Simulation summary

Tl2YBiS4 [Imma] | DFT-PBEsol | formation energy per atom -0.85 eV/atom
CoNbO3 [No. 148] | DFT-PBEsol (remark: not the ground state) | formation energy per atom -1.88 eV/atom
Sc8AsP3Sb4 [No. 139] | DFT-PBEsol | formation energy per atom -1.13 eV/atom
BaSrLi2S2F2 [No. 99] | DFT-r2SCAN | formation energy per atom -2.79 eV/atom
C6H8N3S5Re [No. 2] | r2SCAN+rVV10 (remark: doubtful: it includes the strain energy of another functional's geometry) | formation energy per atom -0.17 eV/atom
B4P2BiSb [No. 156] | WC (remark: doubtful: it includes the strain energy of another functional's geometry) | formation energy per atom 0.29 eV/atom
Ta5VPd2 [P-4m2] | DFT-PBEsol | formation energy per atom -0.15 eV/atom
C18H14N2O2S2 [P21/c] | SevenNet-0+D3(BJ) (machine-learned potential) | formation energy per atom -0.14 eV/atom
HfCo4Zn2Ge [P4/mmm] | DFT-r2SCAN | formation energy per atom -0.13 eV/atom
La4Pd3Rh [No. 2], P1-ordered, unlike-pair fraction 25% | DFT-PBEsol | formation energy per atom -0.76 eV/atom
ZrS [No. 216] | DFT-PBEsol | formation energy per atom -1.02 eV/atom
NaCrS2 [No. 164] | DFT-HSE06 | formation energy per atom -1.23 eV/atom